Simulation summary

compound	symmetry	case	theory	result
P2Ru2Sc	I4/mmm, No. 139	neutral V_Ru defect, 25-atom cell	PBEsol	electronic DOS in a window of about ±0.4 eV centered on the Fermi energy 0.431 states/eV per atom
NbSi4Ti	C2/m, No. 12	(100) surface plane, 6.8 Å film	r2SCAN+SOC	work function φ 4.34 eV